* Fe4Ir (I4/m): DFT-PBEsol (remark: doubtful) magnetocrystalline anisotropy per atom (positive favours an easy axis over an easy plane) 0.576 meV atom⁻¹, MAE per unit volume (positive for easy-axis anisotropy) 7.825 MJ/m³